- Sc4MgZn3Sn4 [Imm2]: PET-OMAD-S (machine-learned potential) volume 19.8 Å³ per atom